First-principles data

reaction Al(CH3)2(Cp)* → Al(CH3)2* + (Cp)* on Al/Rh-terminated RhAl(110) / RPBE//rev-vdW-DF2 (remark: an adsorbate's ring lies on the surface, and has nearly left its metal; only an estimate, as no saddle converged) / activation energy (E_a) relative to the adsorbed reactant state 0.13 eV
hydroxylated α-cristobalite SiO2(101) with 4.9 single silanols per nm², reaction O-WF5* + H2 → O-WHF4* + HF (co-reactant's ligand exchange; following O-H* + WF6 → O-WF5* + HF; the grafted W is bonded to one O of the surface), surface cell area 1.63 nm² / transition-state theory on rev-vdW-DF2//r2SCAN+rVV10 (remark: r2SCAN+rVV10 missed its lab check on barriers) / log rate (base 10, s⁻¹ per free site) with the gas at 1 Torr as the initial state, at 100 °C -19.6 / log rate (base 10, s⁻¹ per free site) with the gas at 1 Torr as the initial state, at 200 °C -14.8 / log rate (base 10, s⁻¹ per free site) with the gas at 1 Torr as the initial state, at 300 °C -11.6 / log rate (base 10, s⁻¹ per free site) with the gas at 1 Torr as the initial state, at 400 °C -9.4
clean Mo(110), band of the C-O stretch of O bonded to C and two Mo (the lower in wavenumber of 2 such; one mode per cell) at the reacting site after the step CoCp(CO)2 → Co(C5H5)(CO)* + CO*, 1.1 nm² supercell / rev-vdW-DF2 (remark: such values missed their lab check in r2SCAN+rVV10; the product may have lower forms) / harmonic frequency 1081 cm-1
a single Hf adatom at an A step (with a square microfacet) of Re(0001) / transition-state theory on RPBE with r2SCAN+rVV10's prefactor (remark: the same calculation in r2SCAN+rVV10 missed its lab check on barriers) / downhill hop rate across the step edge, per path, 25 °C 0.038 s⁻¹ / downhill hop rate across the step edge, per path, 100 °C 21 s⁻¹ / downhill hop rate across the step edge, per path, 250 °C 29000 s⁻¹ / downhill hop rate across the step edge, per path, 400 °C 1.6e+06 s⁻¹
CoSi2/Al0.67Sc0.33N/CoSi2 stack in short circuit ((0001)-oriented wurtzite film, Si-terminated (111) electrodes), 8 cation planes thick, ordered alloy with zigzag chains of the rarer cation, fluorite-type CoSi2 strained to fit the film, abrupt single-domain model, polarized from bottom to top, with one N vacancy in the outermost layer at the top interface, one per 83 Å², neutral cell / r2SCAN+rVV10 (remark: not checked against measurements; an electrode reconstructed) / relaxed vacancy–Si nearest-neighbor distance 2.63 Å / relaxed vacancy–Sc nearest-neighbor distance 2.24 Å / relaxed vacancy–Al nearest-neighbor distance 1.96 Å
Ir in place of one Si atom in the top plane of the Co/Si-terminated CoSi(100) surface / r2SCAN+rVV10 on rescaled rev-vdW-DF2 geometries (remark: the same calculation in rev-vdW-DF2 missed its lab check on pure metals; the slab may have a lower magnetic state; the clean slab may be magnetic) / substitutional energy of Ir at the Si site (μ_Ir and μ_Si from the pure solids) 2.16 eV
non-crystalline Ga-Zn oxide of metal composition Ga:Zn = 2:1, O atom (neighbours Ga at 1.83 Å (which has 4 O), Ga at 1.88 Å (4 O), Zn at 2.06 Å (4 O); 2.06 Å from the defect) at an O vacancy (charge +2; the missing O was bonded to 3 Ga; nearest metals Ga at 2.1 Å, Ga at 2.1 Å, Ga at 2.6 Å, Ga at 2.8 Å and Zn at 2.9 Å) / r2SCAN (remark: such values missed their lab check; a learned potential made the glass) / ¹⁷O C_Q 6.25 MHz / electric field gradient asymmetry parameter 0.54
amorphous In-Ga-Zn oxide (In:Ga:Zn = 2:3:1), hydroxyl's O at interstitial H (charge -1; with two electrons trapped on metals) / LAK on r2SCAN geometries (remark: such values missed their lab check; a learned potential made the glass; some sites may ionize in a larger cell; some sites aren't minima in HSE06; some sites include a lasting rearrangement of the glass; most sites are probably less stable than at charge +1) / mean magnitude of the ¹⁷O quadrupolar coupling constant C_Q over the 4 sites coordinated by 2 In and 1 Zn 4.94 MHz / magnitude of the ¹⁷O quadrupole coupling constant C_Q (e²qQ/h), mean of 3 sites bonded to 3 In 5.49 MHz / mean magnitude of the ¹⁷O quadrupolar coupling constant C_Q over the 7 sites coordinated by 1 In and 1 Ga 6.00 MHz / mean magnitude of the ¹⁷O quadrupolar coupling constant C_Q over the 3 sites coordinated by 1 In and 1 Zn 5.78 MHz